Calculated properties

Within GGA-PBEsol, InLuO3 in Pnma, orthorhombic is found to have a theoretical minimum direct band gap of 2.549 eV.

Within r2SCAN+D3(BJ), the (010) facet of BaO2Zn in Pna21, orthorhombic (thickness t = 11.0 Å) is found to have a theoretical minimum direct band gap of 2.672 eV.

The (001) facet of BaN3W in C2/m, monoclinic (thickness t = 12.4 Å) was studied in GGA-PBEsol, where its theoretical minimum direct band gap equals 1.272 eV.

The (001) surface of CsAuSe2S in C2/c (3.5 Å film) was studied in optB88-vdW, where its theoretical minimum direct band gap equals 2.175 eV.

A two-dimensional (2D) nanosheet of Br2Cd in P63mc, hexagonal (layer number N = 1) was studied in vdW-DF-cx, where its theoretical minimum direct band gap equals 3.244 eV. In experiments on bulk Br2Cd (R-3m), the band gap is 4.5 eV.

The (101) facet of F4O2Rb2Te in I4/m, tetragonal (thickness t = 20.4 Å) was studied in HISS+SOC, where its theoretical minimum direct band gap equals 6.399 eV.

Within HSE06, the (110) facet of Hg2SSe in I-42d, tetragonal (thickness t = 10.6 Å) is found to have a theoretical minimum direct band gap of 1.129 eV.

A two-dimensional (2D) nanosheet of Ga2In6Se7Te in Cm, monoclinic (2-layer stack) was studied in TM, where its theoretical minimum direct band gap equals 1.338 eV.